Q: What does MS-PBEl give for iridium oxide in Pa-3 (under 5 GPa)?
A: The density of states within about 0.4 eV of the Fermi level is 0.613 states/eV per atom.